Cr6GaGe (space group Pm-3), +2.4% biaxial strain in the (001) plane by SCAN -> density of states within about 0.2 eV of the Fermi level 0.771 states/eV per atom
ZnY2Pd3 (space group P4/mmm) by DFT (r2SCAN) (remark: doubtful: the k-mesh, or the interpolation on it, may be too coarse) -> density of states within about 0.2 eV of the Fermi level 0.456 states/eV per atom